Computed values

DD-r2SCAN gives Se_i in zinc-blende ZnSe (spin-polarized, total moment 1 μB at charge state +1 and 0 μB at charge state 0) a transition level above valence band (+1/0) of 0.54 eV and a transition level below conduction band (+1/0) of 2.27 eV.

hybrid DFT (HSE06) gives H_i–Sn_Si in low quartz (silica) (spin-polarized, total moment 1 μB at charge state 0 and 0 μB at charge state -1) (remark: it has rearranged away from the named sites) a transition level above valence band (0/-1) of 4.42 eV and a transition level below conduction band (0/-1) of 3.40 eV.

r2SCAN+rVV10 predicts that substrate-free 1L 2H-MoS2 with one Zn adatom (remark: such values missed their lab check) has a transition level above valence band (+1/0) of 0.35 eV, a transition level below conduction band (+1/0) of 1.42 eV and a transition level relative to the vacuum level (+1/0) of -5.81 eV.

HISS predicts that Tc on Mg's site in MgO (space group Fm-3m) (net spin 1 μB at charge 0 and 0 μB at charge -1) (remark: this method missed its lab check) has a transition level above valence band (0/-1) of 5.97 eV and a transition level below conduction band (0/-1) of 1.84 eV.

HISS predicts that H_i–S_C in carbon (C) (space group Fd-3m) (spin-polarized, total moment 1 μB at charge state 0 and 0 μB at charge state -1) (remark: this method missed its lab check) has a transition level above valence band (0/-1) of 5.90 eV and a transition level below conduction band (0/-1) of 0.12 eV.

DD-RSH-CAM gives Mn_i in ordered Hf0.5Zr0.5O2 (space group Cmmm) (remark: a lower state may be missing; less sure for a partly filled d or f shell; this method missed its lab check) a transition level above valence band (+1/0) of 5.76 eV, a transition level below conduction band (+1/0) of 0.77 eV, a transition level above valence band (0/-1) of 6.16 eV and a transition level below conduction band (0/-1) of 0.36 eV.

hybrid DFT (HSE06) gives a vanadium-for-gallium substitution in luzonite-type Ga0.75Al0.25As (atomically ordered alloy) (remark: less sure for a partly filled d or f shell; this method missed its lab check) a transition level above valence band (0/-1) of 1.33 eV and a transition level below conduction band (0/-1) of 0.35 eV.

DD-PBE0 on r2SCAN geometries predicts that an extra W atom in hydrogenated amorphous silicon nitride (SiN:H) with 20% H (mean over cells' lowest sites) (remark: not checked against measurements; the glass is a bond-switching model) has a transition level above valence band (+2/+1) of 1.82 eV and a transition level above valence band (+1/0) of 2.70 eV.